Computed values

- Cu (Fm-3m), brittle cleavage along a (111) sheet of Au solutes occupying Cu lattice sites, 4.52 Au per nm² or 1 per 4 primitive cells of the plane, neutral cell, cut between atomic planes 2.06 Å apart: r²SCAN (remark: this method missed its lab check) relaxed ΔW_sep per Au atom (bulk-to-surface E_seg, negative if embrittling) -0.61 eV, relative change in relaxed cleavage energy compared with the pristine crystal -14.2 %